DFT results

Within PBEsol + dilute-defect thermodynamics, VSi2 (space group P6222) (0.2 at.% excess Si) (remark: the same calculation in r2SCAN missed its lab check on diffusion in compounds) is found to have an effective activation energy at 300 °C of diffusion by the Si vacancy, formation plus migration (in the basal plane) of 3.83 eV and an effective activation energy at 300 °C of diffusion by the Si interstitial, formation plus migration (in the basal plane) of 4.40 eV. Within scalar-relativistic MP2, an isolated Ir⁰–Pb⁰ atom pair (state: lowest found, energy reference: free atoms) (remark: not checked against measurements; lacks spin-orbit coupling, which matters here; less sure, as one determinant describes the pair poorly) is found to have an interaction energy (2.4 Å apart) of -3.402 eV. Bis(tert-butylimido)bis(dimethylamido)molybdenum adsorbed on a full inhibitor layer of (dimethylamino)trimethylsilane (bound by SiMe3(NMe2) + H* → SiC3H9* + C2H7N; 2.7 per nm²), less one molecule per cell, on amorphous Al2O3 film surface with an areal OH density of 7.2/nm² (slab cell with a surface area of 1.11 nm²) was studied in ωB97M-V//r2SCAN+rVV10 (remark: not checked against measurements; crowded by its periodic images; one patch of a glass that a learned potential made; the slab has a lower form), where its molecular adsorption energy (negative if bound) equals -1.27 eV. An N atom (bonded to 6 Ti at 2.01 to 2.13 Å; 3.0 Å from the defect's centre; 4.2 Å into the electrode from the electrode's outer plane) at an N vacancy (4.2 Å into the electrode from the electrode's outer plane) in a stack of sandwich of non-crystalline SiO2 between TiN(001) slabs (oxygen content raised by 1.7 atoms per nm²) was studied in r2SCAN ΔSCF (remark: atoms' shifts narrowly missed their lab check; one small model of the interface), where its core-level N 1s binding energy (from the Fermi level, calibrated to one measured line) equals 397.39 eV and its core-level N 1s binding-energy shift (relative to the mean line inside the electrode without the defect) equals 0.17 eV. Within r2SCAN+rVV10//rev-vdW-DF2, the reaction Ni(CH2CHCH2)(Cp)* → Ni(cyclo[CCHCHCHCH])(CH2CHCH2)* + H* on Ni(111) (remark: this method puts whole depositions too far uphill) is found to have a reaction energy (each species adsorbed separately) of -1.84 eV. Within binary-encounter-Bethe (BEB) theory on Hartree-Fock orbitals with an ωB97M-V threshold, gaseous RuF(CO) (name: carbonylfluororuthenium) (remark: not checked against measurements; its ionization threshold is unsure; Hartree-Fock's electronic state may differ from DFT's) is found to have a peak total electron-impact ionization cross section of 8.54 Å² and an electron energy at the peak of the ionization cross section of 96 eV. Within PBEsol ΔSCF on r2SCAN geometries, a defect pair of a substitutional zinc impurity and an interstitial hydrogen atom in elemental silicon-I (charge -1, atom: Zn with 1 H at 1.72 Å and 3 Si at 2.31 to 2.34 Å, part of the defect) (remark: such values missed their lab check, which had only other elements; one k-point can split like atoms by about 0.3 eV) is found to have a core-level Zn 2p binding-energy shift (relative to Zn on Si's site at charge -2) of 0.69 eV. Within rev-vdW-DF2, adsorbed CH2CHCH(CH2)O on Ir(111) (remark: this method missed its lab check) is found to have a formation energy (against CH4(g), H2O(g) and H2(g)) of 3.19 eV. Within ωB97M-V//r2SCAN+rVV10, the reaction N-H* + Ru(PhEt)(Et-chd) → N-Ru(PhEt)(Et-chd·H)* (Ru(PhEt)(Et-chd) = (1-ethyl-1,4-cyclohexadiene)(ethylbenzene)ruthenium) on AlN(0001) fully covered by NH2 and NH3 in a 3:1 ratio, one per top Al site (slab cell with a surface area of 1.00 nm²) (remark: not checked against measurements; includes a surface proton's move; the polar slab has an unscreened field) is found to have a reaction energy (from the separated reactants to the adsorbed products) of 1.73 eV. the gas-phase reaction CuF → Cu + F was studied in a collision-limit estimate on PBE0-D3(BJ) with Lindemann falloff (remark: not checked against measurements), where its log10 of an upper bound on the rate constant in s⁻¹ (300 °C, in 100 Pa of N2) equals -28.1. polar orthorhombic (Pca21) ZrO2 with Sr on 3.12% of the cation sites and compensating vacancies on 1.56% of the O sites ((111) film at -3% biaxial strain, one quasi-random Zr31SrO63 cell, uniform polarization reversal through the tetragonal structure) was studied in HSE06 on r2SCAN+rVV10 geometries (remark: not checked against measurements; the tetragonal structure is distorted; the reversed state isn't stable), where its barrier to reach the tetragonal phase equals 20.7 meV per formula unit. Within rev-vdW-DF2//r2SCAN+rVV10, the reaction N-H* + MoCl5 → N-MoCl4* + HCl at a full inhibitor layer of methanesulfonic acid (bound by MeSO3H + NH2* → CH3SO3* + NH3; 3.4 per nm²) on non-crystalline Si3N4 with 4.3 surface NH2 and 4.3 surface NH per square nanometer (slab cell with a surface area of 1.16 nm²) (remark: not checked against measurements; an unconfirmed saddle; its edge-sharing tetrahedra may be unusually reactive; one patch of a glass that a learned potential made; the slab has a lower form) is found to have a transition-state energy (relative to the separated reactants) of 1.47 eV, an activation barrier (from the adsorbed state) of 2.13 eV and a shift of the transition-state energy by the inhibitor (inhibited less uninhibited surface, each at its best site) of 2.31 eV. the gas-phase dissociative ionization e⁻ + HfCp2F → HfCpF + Cp⁺ + 2 e⁻ was studied in r2SCAN-D4//ωB97X-D3(BJ) (remark: not checked against measurements), where its thermochemical threshold energy at 0 K equals 12.66 eV. the aqueous cleavage of the Si-C bond of Si(CH3)3-CH3 (a cluster model of a low-k organosilicate) by acid hydrolysis with H3O⁺ (3 further explicit waters, etchant at 1 mol/L, dissociative path) was studied in LC-ωPBE-D3(BJ)/SMD//B3LYP-D4 (remark: this method missed its lab check; probably too high, as the hydronium must stay beside the bond), where its Gibbs energy barrier at 25 °C (largest rise from the reactants or any minimum reached first) equals 156.3 kJ/mol and its log10 of the Eyring rate per bond in s⁻¹ (25 °C, 1 mol/L of etchant) equals -14.6. A C atom (in C2H6N; bonded to 3 H and N; 0.2 Å above the adsorbate-free surface's top heavy atom; one of 2 alike) of reacted Sn(NMe2)4 (split into C7H21N3Sn (with CH3 from the slab, with no bond to the surface) and C2H6N (on Si)) on α-cristobalite SiO2(101) with 4.9 Si-CH3 per nm² (coverage 0.61 per nm²) was studied in PBEsol ΔSCF on r2SCAN+rVV10 geometries (remark: not checked against measurements; other products may be lower), where its core-level C 1s binding-energy shift (relative to C bonded to 3 H and N in gaseous Sn(NMe2)4) equals -0.99 eV. Within r2SCAN+rVV10, the reaction Hf(NMe2)4 → C8H23HfN4* + H* (by C-H scission; Hf(NMe2)4 = tetrakis(dimethylamido)hafnium) at a full inhibitor layer of acetic acid (bound by AcOH → C2H3O2* + ½ H2; 7.6 per nm²), less one molecule per cell, on clean (0001) facet of Ru (slab cell with a surface area of 1.57 nm²) (remark: an unconfirmed saddle) is found to have a reacting C-H distance at the transition state of 1.94 Å, a reacting H-Ru distance at the transition state of 1.84 Å and a reacting C-Ru distance at the transition state of 3.38 Å.